First-principles data

According to r²SCAN, KMgCl$_{2}$F (space group P4/mmm) has an electron effective mass in the ab plane of 0.37 m_0 and an electron effective mass along the c axis of 0.57 m_0.

At the r2SCAN+U level, nickel iridium fluoride (NiIrF$_{6}$) (space group P$\bar{3}$1c) shows a distance between the nearest iridium and fluorine atoms of 1.95 Å and a distance between the nearest nickel and fluorine atoms of 2.00 Å.